Simulation summary

PBEsol gives Cu$_{2}$SnS$_{3}$ (copper tin sulfide) [Imm2, #44] (external pressure of 3 GPa) a frequency of the lowest Γ-point optical mode (negative values denote imaginary frequencies) of 60.70 cm^-1.
HISS predicts that ScMnAsO [P4/nmm, #129] ((001)-plane biaxial strain: +1%) has a frequency of the lowest Γ-point optical mode (negative values denote imaginary frequencies) of -34.33 cm^-1.